Calculated properties

At the HSE03 level, the (11-20) surface of KNaGe2As2 (P3m1) (3.8 Å film) shows a calculated energy gap of 1.32 eV.
According to MVS, Y6BSe3S2 (C2/m) has a calculated energy gap of 0.00 eV.
At the HISS level, a NbYN2(11-20) slab (P6_3/mmc) (4.7 Å film) shows a calculated energy gap of 0.00 eV.
At the r²SCAN level, a Pt3Rb2S4(110) slab (Fmmm) (5.5 Å film) shows a calculated energy gap of 0.48 eV.